DFT (PBEsol) gives MgAgZn2Se4 (Fmm2) a DOS near E_F (about ±0.4 eV) of 0.487 states/eV per atom.